With r²SCAN+rVV10, we obtain for HfO2:Nd (Pca2₁, 6.25% cation-site substitution, 1.56% of O sites vacant for charge balance) (stress-free, one quasi-random Hf30Nd2O63 cell, uniform polarization reversal with oxygen crossing the cation planes, through Pbcm) (remark: not checked against measurements) a transition-state energy for polarization switching, relative to the initial polar state of 155.0 meV per formula unit, an E_reversed − E_initial (dopants fixed in place) of 5.0 meV per formula unit and a spontaneous polarization P_s (half the switched charge along c) of 66.5 μC cm⁻². With r²SCAN+rVV10, we obtain for AlN (wurtzite), Mg content 25% and Ti content 25% of cation sites (stress-free, one quasi-random Al24Mg12Ti12N48 cell, uniform polarization reversal through the layered hexagonal structure) (remark: not checked against measurements; probably an upper bound) a transition-state energy for polarization switching, relative to the initial polar state of 42.4 meV per formula unit. With DFT (PBEsol), we obtain for ZrO2:Ca (Pca2₁, 3.12% cation-site substitution, 1.56% of O sites vacant for charge balance) ((001) film at +1% biaxial strain, one quasi-random Zr31CaO63 cell, lowest unconstrained path found for polarization reversal in 32 formula units) (remark: not checked against measurements) a transition-state energy for polarization switching, relative to the initial polar state of 19.2 meV per formula unit. Calculations on wurtzite-structure Al0.75Sc0.25N with 16.7% of its cation sites occupied by Gd (stress-free, one quasi-random Al28Sc12Gd8N48 cell, uniform polarization reversal through the layered hexagonal structure) with DFT (PBEsol) (remark: not checked against measurements) yield a transition-state energy for polarization switching, relative to the initial polar state of 103.0 meV per formula unit and an E_reversed − E_initial (dopants fixed in place) of -2.5 meV per formula unit. With HSE06 on r²SCAN+rVV10 geometries, we obtain for polar orthorhombic (Pca21) HfO2 ((011) film at 0% biaxial strain, uniform polarization reversal with the polar and spacer layers swapping roles) (remark: not checked against measurements) a transition-state energy for polarization switching, relative to the initial polar state of 81.4 meV per formula unit. Calculations on polar orthorhombic (Pca21) ZrO2 with Sr on 3.12% of the cation sites and compensating vacancies on 1.56% of the O sites ((111) film at -1% biaxial strain, one quasi-random Zr31SrO63 cell, uniform polarization reversal through the tetragonal structure) with DFT (r2SCAN) (remark: not checked against measurements) yield a transition-state energy for polarization switching, relative to the initial polar state of 41.9 meV per formula unit, an E_reversed − E_initial (dopants fixed in place) of 29.3 meV per formula unit and a spontaneous polarization P_s (half the switched charge along c) of 48.5 μC cm⁻². Calculations on Hf0.5Zr0.5O2:Gd (Pca2₁, 6.25% cation-site substitution, 1.56% of O sites vacant for charge balance) (stress-free, one quasi-random Hf15Zr15Gd2O63 cell, uniform polarization reversal through the tetragonal structure) with DFT (LDA) (remark: not checked against measurements; the tetragonal structure is distorted) yield a transition-state energy for polarization switching, relative to the initial polar state of 41.2 meV per formula unit, an E_reversed − E_initial (dopants fixed in place) of 19.4 meV per formula unit and a spontaneous polarization P_s (half the switched charge along c) of 51.0 μC cm⁻². Calculations on wurtzite ZnO with Mg on 33.3% of the cation sites ((0001) film at -2% biaxial strain, one quasi-random Zn32Mg16O48 cell, lowest unconstrained path found for polarization reversal in 48 formula units) with DFT (LDA) (remark: not checked against measurements) yield a transition-state energy for polarization switching, relative to the initial polar state of 67.3 meV per formula unit.